Relaxed structures from a DFT study of these cases:
- an N vacancy with added F near the interface of Si3N4 on Si(001)
- an N vacancy near the interface of Si3N4 on Si(001)

They can include metastable forms and reference structures, such as a clean host or a free molecule. Learned potentials proposed many of the starting structures, and made any amorphous part.

A periodic cell (FH18N71Si163), relaxed in r2SCAN:
253
Lattice="11.5491 0 0 0 11.5491 0 0.5542 0.4135 28.1478" pbc="T T T"
N 6.883 3.529 0.028
Si 6.573 8.943 0.044
N 11.417 5.026 0.115
N 6.564 10.63 0.125
H 0.146 5.978 0.322
N 4.065 3.91 0.467
N 4.157 0.205 0.56
Si 9.733 0.457 0.8
Si 9.929 4.564 0.992
Si 9.731 8.472 0.971
Si 2.506 3.442 1.148
Si 5.665 3.789 1.219
Si 2.549 11.51 1.225
Si 2.823 7.716 1.326
Si 5.646 11.406 1.408
Si 5.218 7.828 1.546
Si 9.977 2.368 2.221
Si 2.141 5.653 2.344
Si 9.781 6.397 2.384
Si 5.896 5.804 2.51
Si 9.646 10.205 2.485
Si 6.002 1.905 2.577
Si 2.167 9.631 2.57
Si 2.274 1.791 2.706
Si 5.72 9.673 2.929
Si 8.044 2.154 3.726
Si 0.197 6.051 3.703
Si 0.209 2.145 3.791
Si 7.881 6.05 3.774
Si 0.108 9.878 3.77
Si 3.977 5.768 3.889
Si 7.831 9.847 3.949
Si 4.153 1.923 4.055
Si 3.842 9.731 4.217
Si 0.188 4.105 5.113
Si 7.933 4.075 5.116
Si 0.174 7.921 5.144
Si 0.17 0.219 5.195
Si 7.898 0.265 5.228
Si 7.856 7.887 5.242
Si 4.05 3.921 5.301
Si 3.952 7.698 5.318
Si 4.009 0.117 5.494
Si 9.831 4.056 6.517
Si 9.813 0.175 6.602
Si 2.067 4.028 6.565
Si 6.023 4.028 6.56
Si 2.025 7.844 6.616
Si 5.932 7.837 6.599
Si 9.813 7.856 6.553
Si 2.016 0.199 6.689
Si 6.015 0.182 6.686
Si 9.812 2.147 7.917
Si 9.813 5.946 7.937
Si 5.977 2.144 7.979
Si 2.039 2.15 7.986
Si 2.056 5.929 7.96
Si 5.968 5.93 7.958
Si 2.068 9.765 7.976
Si 5.972 9.753 7.976
Si 9.808 9.764 7.953
Si 7.909 2.146 9.316
Si 11.686 2.147 9.349
Si 4.007 2.153 9.294
Si 7.886 5.946 9.312
Si 11.712 5.929 9.338
Si 4.008 5.956 9.287
Si 7.884 9.735 9.34
Si 4.018 9.774 9.306
Si 11.716 9.743 9.353
Si 4.013 0.184 10.595
Si 7.887 0.18 10.601
Si 11.711 0.173 10.627
Si 3.995 4.068 10.679
Si 7.877 4.062 10.713
Si 11.714 4.057 10.742
Si 4.012 7.846 10.699
Si 7.87 7.816 10.741
Si 11.728 7.815 10.747
Si 5.946 0.22 11.921
Si 2.099 0.201 11.956
Si 5.91 4.081 12.04
Si 9.792 11.669 11.967
Si 2.108 4.076 12.098
Si 9.794 4.067 12.089
Si 2.118 7.832 12.125
Si 5.913 7.829 12.1
Si 9.797 7.781 12.106
Si 5.875 2.123 13.31
Si 9.797 2.056 13.267
Si 2.071 9.858 13.336
Si 5.97 9.87 13.279
Si 2.139 2.097 13.353
Si 9.793 9.754 13.352
Si 2.138 5.928 13.602
Si 5.874 5.909 13.554
Si 9.8 5.914 13.588
Si 7.844 2.024 14.529
Si 11.719 2.016 14.591
Si 4.043 10.019 14.582
Si 7.859 9.735 14.673
Si 11.701 9.783 14.716
Si 4.02 2.179 14.789
Si 7.805 5.849 14.906
Si 11.758 5.922 14.984
Si 4.024 5.914 15.116
Si 7.854 11.718 15.915
Si 4.117 8.209 15.971
Si 11.636 11.727 16.032
Si 4.02 0.276 16.143
Si 7.857 3.757 16.069
Si 11.715 3.786 16.089
Si 7.757 7.861 16.139
Si 11.825 7.976 16.24
Si 3.993 3.782 16.572
H 9.588 9.795 17.107
Si 9.673 0.711 17.286
Si 9.787 3.184 17.273
Si 9.723 8.308 17.296
Si 2.351 8.649 17.39
Si 6.05 11.692 17.392
Si 1.992 11.769 17.409
Si 5.898 8.515 17.469
Si 6.178 3.216 17.644
Si 1.799 3.28 17.726
N 6.09 10.117 18.176
N 2.107 10.214 18.245
N 6.354 1.549 18.44
N 1.619 1.62 18.501
N 2.745 7.393 18.541
N 5.636 7.342 18.728
N 9.8 4.06 18.848
H 6.342 6.61 18.767
H 11.547 7.037 18.809
N 1.327 4.499 18.925
H 6.818 10.081 18.901
N 6.604 4.33 18.959
N 4.006 5.047 19.442
Si 4.161 6.797 19.398
N 11.097 9.929 19.38
Si 9.901 11.191 19.403
Si 1.291 7.257 19.483
Si 8.218 4.153 19.649
Si 9.802 8.743 19.595
Si 11.321 4.254 19.748
Si 1.21 10.12 19.75
Si 0.785 1.353 20.079
N 8.729 10.093 20.112
Si 6.578 1.676 20.197
Si 5.324 4.197 20.227
Si 2.454 4.884 20.241
N 10.668 0.866 20.269
H 10.061 1.647 20.495
N 1.456 8.652 20.499
N 7.883 2.719 20.567
N 5.121 2.545 20.726
N 0.503 2.931 20.677
N 1.703 6.298 20.788
N 1.611 11.497 20.798
N 9.307 7.797 20.983
H 6.106 8.754 20.991
N 8.372 5.117 21.085
N 4.106 7.187 21.159
N 10.927 5.08 21.254
N 6.561 0.59 21.525
Si 2.5 7.72 21.493
H 6.544 5.681 21.567
Si 8.344 9.238 21.596
N 5.743 5.066 21.663
Si 9.592 6.191 21.677
N 6.6 9.229 21.745
H 3.071 9.633 21.655
N 3.093 4.444 21.809
Si 11.219 3.522 22.04
Si 8.315 3.634 21.978
Si 5.085 1.493 22.109
Si 2.705 10.978 22.095
N 4.32 11.479 22.091
Si 4.29 5.756 22.207
F 2.852 1.9 22.34
Si 5.903 10.719 22.284
N 9.774 2.789 22.382
H 11.611 8.718 22.454
H 11.021 11.571 22.785
Si 2.409 3.365 22.892
N 2.402 8 23.117
N 11.311 7.964 23.061
N 8.976 9.562 23.225
N 0.766 3.172 23.258
N 9.287 6.442 23.413
N 7.993 3.841 23.696
N 5.408 1.96 23.794
Si 9.818 8.106 23.827
N 2.096 10.745 23.769
N 10.905 11.539 23.798
N 8.252 0.983 23.924
Si 9.103 2.45 23.912
N 4.236 5.966 23.925
Si 1.09 7.393 23.947
N 6.237 10.798 24.031
N 1.364 5.759 24.139
H 4.508 7.941 24.159
Si 9.24 11.104 24.192
Si 2.676 9.175 24.333
N 3.084 3.561 24.4
Si 6.622 0.882 24.488
Si 8.402 5.351 24.476
H 0.63 5.24 24.619
N 4.351 8.841 24.605
Si 0.831 11.513 24.729
Si 2.857 5.246 24.798
Si 11.969 2.743 24.861
N 7.053 6.316 24.889
Si 4.477 2.781 25.037
Si 5.516 5.637 25.017
N 10.272 2.529 25.085
Si 5.61 9.772 25.252
N 1.425 8.379 25.35
N 1.32 1.474 25.486
N 10.11 8.401 25.552
N 5.253 4.126 25.77
N 8.838 10.841 25.876
N 11.955 4.063 25.95
N 9.128 4.91 26.009
N 11.932 10.698 26.119
N 6.591 1.035 26.22
N 3.936 1.73 26.297
Si 10.303 3.735 26.267
N 7.002 8.835 26.289
Si 11.681 9.025 26.259
Si 8.837 9.227 26.362
N 2.834 5.343 26.527
Si 6.782 7.076 26.452
N 4.77 10.58 26.474
N 5.21 6.503 26.576
Si 2.32 1.709 26.918
H 4.06 10.031 26.942
Si 5.043 0.629 26.99
Si 8.018 11.94 27.047
Si 4.472 5.041 27.077
Si 1.433 4.566 27.191
H 10.213 3.258 27.642
Si 8.599 5.091 27.685
N 7.797 6.584 27.703
Si 12.01 11.074 27.799
N 9.042 1.331 27.922
N 2.082 3.165 27.94
H 2.994 8.313 28.044
N 11.61 9.254 28.019
N 2.047 11.878 27.975
H 7.781 2.976 28.122
H 8.395 7.315 28.08
N 8.856 8.996 28.071

A periodic cell (FH18N71Si163, charge +2), relaxed in r2SCAN:
253
Lattice="11.5491 0 0 0 11.5491 0 0.5542 0.4135 28.1478" pbc="T T T"
N 6.823 3.551 0.002
N 11.368 5.024 0.093
Si 6.584 8.972 0.078
N 6.548 10.66 0.107
H 0.119 5.959 0.344
N 4.046 3.929 0.513
N 4.146 0.241 0.558
Si 9.713 0.452 0.775
Si 9.911 4.535 1.014
Si 9.732 8.46 0.977
Si 2.473 3.463 1.173
Si 2.539 11.524 1.236
Si 5.657 3.802 1.254
Si 2.817 7.734 1.323
Si 5.637 11.434 1.41
Si 5.215 7.839 1.55
Si 9.967 2.348 2.225
Si 2.124 5.677 2.351
Si 9.762 6.386 2.384
Si 5.892 5.82 2.525
Si 9.641 10.207 2.473
Si 5.998 1.916 2.594
Si 2.164 9.643 2.574
Si 2.254 1.798 2.713
Si 5.717 9.693 2.925
Si 8.039 2.156 3.736
Si 0.181 6.06 3.705
Si 0.194 2.145 3.8
Si 7.874 6.058 3.788
Si 0.102 9.891 3.768
Si 3.965 5.778 3.892
Si 7.829 9.856 3.944
Si 4.14 1.934 4.058
Si 3.84 9.741 4.218
Si 0.177 4.112 5.111
Si 7.928 4.08 5.12
Si 0.162 7.933 5.141
Si 0.162 0.224 5.203
Si 7.894 0.268 5.231
Si 7.85 7.899 5.244
Si 4.041 3.931 5.302
Si 3.945 7.709 5.318
Si 4.001 0.126 5.495
Si 9.824 4.064 6.519
Si 9.806 0.181 6.606
Si 2.057 4.036 6.562
Si 6.016 4.034 6.558
Si 5.926 7.846 6.598
Si 2.015 7.853 6.612
Si 9.805 7.868 6.554
Si 2.01 0.205 6.691
Si 6.009 0.188 6.684
Si 9.807 2.155 7.915
Si 9.806 5.956 7.933
Si 2.033 2.158 7.984
Si 5.972 2.151 7.977
Si 2.047 5.938 7.956
Si 5.963 5.937 7.954
Si 2.06 9.771 7.976
Si 5.965 9.761 7.975
Si 9.801 9.772 7.955
Si 4.002 2.16 9.289
Si 7.904 2.156 9.312
Si 11.68 2.157 9.345
Si 11.704 5.938 9.332
Si 4.002 5.962 9.279
Si 7.881 5.954 9.307
Si 7.877 9.744 9.339
Si 4.012 9.78 9.304
Si 11.71 9.751 9.352
Si 4.008 0.192 10.589
Si 7.884 0.19 10.598
Si 11.707 0.183 10.62
Si 3.991 4.076 10.672
Si 7.874 4.073 10.707
Si 11.706 4.067 10.736
Si 7.865 7.824 10.735
Si 11.717 7.822 10.741
Si 4.007 7.851 10.693
Si 2.094 0.212 11.949
Si 5.942 0.23 11.913
Si 5.908 4.091 12.031
Si 9.791 11.681 11.961
Si 2.102 4.085 12.085
Si 9.789 4.077 12.085
Si 2.109 7.835 12.111
Si 5.91 7.835 12.092
Si 9.788 7.79 12.103
Si 2.131 2.111 13.342
Si 5.875 2.134 13.301
Si 9.794 2.067 13.263
Si 9.789 9.766 13.345
Si 2.063 9.861 13.316
Si 5.97 9.877 13.266
Si 5.875 5.917 13.546
Si 2.129 5.935 13.588
Si 9.793 5.923 13.586
Si 7.841 2.024 14.525
Si 11.716 2.034 14.588
Si 4.035 10.026 14.553
Si 7.856 9.749 14.665
Si 11.702 9.787 14.704
Si 4.015 2.198 14.771
Si 7.801 5.852 14.908
Si 11.755 5.93 14.976
Si 4.016 5.933 15.093
Si 7.838 11.724 15.923
Si 4.122 8.223 15.952
Si 11.632 11.734 16.011
Si 4.003 0.286 16.102
Si 7.852 3.75 16.07
Si 11.698 3.801 16.096
Si 7.768 7.874 16.127
Si 11.837 7.982 16.231
Si 3.978 3.815 16.543
H 9.608 9.794 17.151
Si 9.675 0.685 17.279
Si 9.776 3.156 17.276
Si 9.738 8.301 17.285
Si 1.988 0.255 17.374
Si 5.909 8.536 17.441
Si 2.36 8.685 17.369
Si 6.005 11.692 17.369
Si 6.141 3.229 17.617
Si 1.799 3.323 17.719
N 6.055 10.132 18.185
N 2.124 10.261 18.241
N 6.231 1.551 18.448
N 1.625 1.648 18.486
N 2.775 7.464 18.565
H 6.38 6.636 18.739
N 5.674 7.367 18.716
N 9.779 3.993 18.882
N 1.326 4.541 18.949
H 11.572 7.237 18.913
H 6.824 10.097 18.867
N 6.616 4.322 18.953
N 4.008 5.117 19.448
Si 4.199 6.853 19.38
N 11.142 9.885 19.429
Si 9.931 11.147 19.382
Si 1.349 7.39 19.537
Si 9.83 8.697 19.591
Si 8.201 4.062 19.67
Si 11.313 4.253 19.742
Si 1.248 10.164 19.742
Si 0.774 1.381 20.03
N 8.761 10.063 20.113
Si 6.378 1.675 20.177
Si 5.344 4.297 20.184
Si 2.456 4.961 20.236
N 10.684 0.831 20.256
H 10.061 1.613 20.423
N 7.753 2.626 20.626
N 0.464 2.923 20.648
N 1.651 8.788 20.573
N 5.018 2.685 20.718
N 1.732 6.387 20.819
H 4.089 10.171 20.799
N 1.633 11.552 20.8
N 9.317 7.75 20.983
H 6.177 8.666 21.014
N 8.376 5.036 21.097
N 4.194 7.218 21.163
N 10.938 5.062 21.269
N 5.984 0.548 21.507
Si 2.618 7.759 21.502
H 6.584 5.701 21.591
Si 8.388 9.207 21.588
N 5.781 5.083 21.664
Si 9.582 6.142 21.68
N 6.66 9.2 21.737
N 3.082 4.511 21.829
N 4.032 10.289 21.814
Si 11.156 3.46 22.002
Si 8.254 3.578 22.006
Si 4.99 1.806 22.165
Si 4.352 5.8 22.217
Si 2.622 11.187 22.16
Si 5.734 10.533 22.292
F 3.298 1.296 22.356
N 9.725 2.731 22.375
H 11.617 8.61 22.389
H 11.018 11.588 22.778
N 11.327 7.885 23.038
Si 2.11 4.075 23.111
N 2.45 8.026 23.111
N 0.73 3.144 23.221
N 9.004 9.53 23.221
N 9.292 6.399 23.418
N 7.972 3.807 23.729
N 5.367 2.024 23.817
Si 9.833 8.064 23.828
N 2.118 10.769 23.771
N 10.901 11.54 23.791
N 8.2 0.937 23.857
Si 9.078 2.41 23.923
N 4.322 6.007 23.947
Si 1.136 7.353 23.882
N 6.033 10.813 23.998
N 1.519 5.651 24.055
Si 9.235 11.076 24.171
H 4.491 7.899 24.254
N 3.035 3.644 24.438
Si 2.689 9.163 24.356
Si 6.572 0.864 24.454
Si 8.422 5.32 24.503
H 0.815 5.197 24.713
N 4.326 8.794 24.709
Si 0.809 11.518 24.747
Si 11.951 2.729 24.848
Si 3.034 5.312 24.948
N 7.102 6.311 24.936
N 10.26 2.516 25.088
Si 4.402 2.814 25.069
Si 5.576 5.65 25.071
N 1.411 8.298 25.316
Si 5.573 9.758 25.311
N 1.299 1.473 25.488
N 10.109 8.388 25.545
N 5.169 4.165 25.802
N 8.826 10.844 25.845
N 11.966 4.114 25.879
N 9.13 4.88 26.036
N 11.978 10.644 26.106
N 6.565 1.019 26.177
N 3.903 1.722 26.281
Si 10.319 3.728 26.279
N 6.999 8.855 26.278
Si 11.681 8.977 26.26
Si 8.836 9.235 26.359
Si 6.82 7.102 26.49
N 4.729 10.585 26.505
N 2.821 5.452 26.623
N 5.249 6.52 26.611
Si 2.295 1.709 26.936
Si 8.005 0.402 27.027
Si 5.025 0.637 26.997
H 4.083 10.023 27.044
Si 1.409 4.581 27.196
Si 4.475 5.1 27.16
H 10.357 3.239 27.651
Si 8.589 5.081 27.712
N 7.844 6.604 27.721
Si 12.006 11.049 27.798
N 9.043 1.351 27.87
N 2.076 3.183 27.911
H 3.001 8.337 28.036
N 11.612 9.225 28.009
N 2.033 11.881 27.979
H 7.709 2.995 28.086
H 8.428 7.319 28.136
N 8.86 9.03 28.064

A periodic cell (FH18N71Si163), relaxed in r2SCAN:
253
Lattice="11.5491 0 0 0 11.5491 0 0.5542 0.4135 28.1478" pbc="T T T"
N 11.36 5.021 0.079
Si 6.587 8.971 0.092
N 6.543 10.658 0.1
H 0.137 5.937 0.367
N 4.144 0.234 0.548
N 4.044 3.923 0.504
Si 9.71 0.45 0.779
Si 9.908 4.533 1.017
Si 9.734 8.455 0.98
Si 2.469 3.465 1.175
Si 2.535 11.521 1.234
Si 5.655 3.801 1.252
Si 2.82 7.736 1.319
Si 5.633 11.432 1.41
Si 5.211 7.831 1.546
Si 9.966 2.349 2.225
Si 2.127 5.681 2.351
Si 9.764 6.388 2.381
Si 5.895 5.815 2.526
Si 9.644 10.208 2.469
Si 5.994 1.916 2.59
Si 2.159 9.64 2.569
Si 2.249 1.796 2.705
Si 5.718 9.686 2.917
Si 8.037 2.156 3.729
Si 0.181 6.055 3.704
Si 0.192 2.141 3.798
Si 7.876 6.053 3.784
Si 0.102 9.886 3.768
Si 3.966 5.781 3.891
Si 7.831 9.852 3.935
Si 4.134 1.936 4.047
Si 3.84 9.733 4.21
Si 0.182 4.108 5.112
Si 7.931 4.076 5.122
Si 0.167 7.928 5.147
Si 0.162 0.219 5.205
Si 7.895 0.265 5.225
Si 7.853 7.897 5.244
Si 4.04 3.93 5.303
Si 3.943 7.706 5.327
Si 4.001 0.122 5.483
Si 9.831 4.058 6.519
Si 9.805 0.177 6.603
Si 2.06 4.028 6.569
Si 6.017 4.034 6.56
Si 2.015 7.844 6.623
Si 5.928 7.844 6.601
Si 9.808 7.863 6.555
Si 2.014 0.195 6.688
Si 6.007 0.187 6.676
Si 9.813 2.148 7.91
Si 9.808 5.951 7.93
Si 9.797 9.772 7.946
Si 2.045 2.147 7.982
Si 5.973 2.147 7.972
Si 2.051 5.929 7.963
Si 5.963 5.933 7.955
Si 2.061 9.767 7.977
Si 5.963 9.762 7.969
Si 4.01 2.149 9.295
Si 11.688 2.147 9.343
Si 7.909 2.152 9.307
Si 11.704 5.934 9.334
Si 4.006 5.952 9.287
Si 7.883 5.951 9.307
Si 7.875 9.743 9.334
Si 4.011 9.771 9.307
Si 11.704 9.751 9.348
Si 4.013 0.182 10.599
Si 7.886 0.187 10.597
Si 11.71 0.178 10.628
Si 3.999 4.063 10.681
Si 7.878 4.065 10.709
Si 11.712 4.059 10.735
Si 4.006 7.843 10.7
Si 7.86 7.823 10.736
Si 11.715 7.824 10.738
Si 5.949 0.222 11.916
Si 2.098 0.205 11.957
Si 5.918 4.083 12.035
Si 9.79 11.68 11.963
Si 2.104 4.08 12.086
Si 9.793 4.072 12.082
Si 2.103 7.833 12.107
Si 5.91 7.825 12.094
Si 9.787 7.788 12.095
Si 2.133 2.107 13.349
Si 5.876 2.127 13.305
Si 9.793 2.065 13.268
Si 9.794 9.763 13.342
Si 2.071 9.852 13.321
Si 5.978 9.865 13.265
Si 5.873 5.908 13.547
Si 2.123 5.938 13.583
Si 9.798 5.923 13.576
Si 7.843 2.019 14.536
Si 11.714 2.033 14.597
Si 4.046 10.019 14.559
Si 7.863 9.744 14.666
Si 11.71 9.787 14.708
Si 4.016 2.193 14.78
Si 7.803 5.846 14.907
Si 11.75 5.931 14.981
Si 4.008 5.927 15.098
Si 7.838 11.713 15.928
Si 4.128 8.21 15.954
Si 11.634 11.729 16.017
Si 4 0.283 16.107
Si 7.846 3.753 16.075
Si 11.699 3.805 16.101
Si 7.77 7.87 16.126
Si 11.844 7.981 16.236
Si 3.979 3.811 16.544
H 9.594 9.795 17.2
Si 9.671 0.689 17.278
Si 9.776 3.144 17.268
Si 9.738 8.297 17.283
Si 5.913 8.528 17.44
Si 2.362 8.694 17.363
Si 6.001 11.682 17.367
Si 1.992 11.799 17.372
Si 6.131 3.224 17.602
Si 1.803 3.32 17.708
N 6.044 10.124 18.197
N 2.13 10.262 18.258
N 6.233 1.54 18.45
N 1.626 1.644 18.492
N 2.784 7.474 18.573
H 6.377 6.616 18.724
N 5.688 7.365 18.732
N 9.777 3.987 18.883
H 11.573 7.234 18.921
H 6.821 10.089 18.868
N 6.611 4.313 18.954
N 1.326 4.537 18.952
Si 4.206 6.854 19.38
N 11.143 9.879 19.441
Si 9.931 11.142 19.371
N 4.009 5.119 19.452
Si 1.354 7.394 19.533
Si 9.833 8.689 19.585
Si 8.198 4.054 19.661
Si 11.312 4.248 19.733
Si 1.249 10.162 19.746
Si 0.771 1.377 20.024
N 8.762 10.056 20.111
Si 6.378 1.668 20.168
Si 5.343 4.289 20.177
Si 2.455 4.961 20.229
N 10.682 0.821 20.26
H 10.059 1.609 20.401
N 7.75 2.619 20.628
N 0.458 2.918 20.646
N 1.649 8.787 20.584
N 5.017 2.678 20.717
N 1.733 6.387 20.818
H 4.086 10.168 20.796
N 1.629 11.55 20.809
N 9.319 7.745 20.987
H 6.185 8.673 20.996
N 8.372 5.031 21.094
N 4.197 7.215 21.168
N 10.937 5.059 21.266
N 5.986 0.542 21.507
Si 2.619 7.753 21.501
H 6.58 5.692 21.586
Si 8.391 9.203 21.581
N 5.779 5.073 21.663
Si 9.579 6.135 21.674
N 6.661 9.195 21.733
N 3.078 4.508 21.825
N 4.032 10.285 21.812
Si 11.153 3.459 21.995
Si 8.25 3.573 22
Si 4.992 1.801 22.161
Si 4.351 5.793 22.211
Si 2.621 11.183 22.159
Si 5.735 10.529 22.287
F 3.301 1.291 22.36
N 9.722 2.731 22.375
H 11.615 8.586 22.365
H 11.016 11.587 22.771
N 11.329 7.885 23.041
Si 2.107 4.071 23.105
N 2.452 8.019 23.112
N 0.726 3.143 23.217
N 9.003 9.526 23.217
N 9.291 6.394 23.414
N 7.969 3.802 23.726
N 5.369 2.02 23.813
Si 9.832 8.061 23.824
N 2.12 10.764 23.771
N 10.901 11.537 23.784
N 8.2 0.933 23.852
Si 9.076 2.408 23.919
N 4.321 6.001 23.942
Si 1.137 7.351 23.882
N 6.034 10.808 23.992
N 1.518 5.647 24.053
H 4.492 7.893 24.246
Si 9.235 11.071 24.166
Si 6.572 0.859 24.45
N 3.034 3.638 24.431
Si 2.69 9.158 24.355
Si 8.421 5.315 24.5
H 0.814 5.192 24.711
N 4.329 8.788 24.702
Si 0.807 11.513 24.744
Si 11.948 2.725 24.843
Si 3.035 5.305 24.943
N 7.1 6.303 24.929
N 10.258 2.511 25.084
Si 4.401 2.808 25.064
Si 5.574 5.643 25.066
N 1.412 8.294 25.316
Si 5.579 9.749 25.305
N 1.298 1.47 25.479
N 10.107 8.385 25.54
N 5.166 4.159 25.796
N 8.823 10.839 25.837
N 11.963 4.11 25.873
N 9.129 4.874 26.031
N 11.974 10.641 26.101
N 6.565 1.015 26.171
N 3.903 1.712 26.27
Si 10.317 3.722 26.277
N 7 8.849 26.257
Si 11.679 8.974 26.259
Si 8.83 9.23 26.354
Si 6.819 7.101 26.482
N 4.728 10.579 26.494
N 2.82 5.449 26.616
N 5.249 6.515 26.603
Si 2.296 1.704 26.931
Si 8.005 0.398 27.024
Si 5.025 0.629 26.993
H 4.096 10.013 27.046
Si 1.407 4.575 27.192
Si 4.473 5.096 27.157
H 10.359 3.231 27.648
Si 8.589 5.079 27.711
N 7.85 6.603 27.704
Si 12.003 11.048 27.798
N 9.048 1.347 27.858
N 2.079 3.178 27.897
H 2.999 8.343 28.031
N 11.61 9.221 28.003
N 2.034 11.875 27.967
H 7.697 2.998 28.072
N 7.368 3.968 28.136
H 8.424 7.319 28.133
N 8.86 9.031 28.058
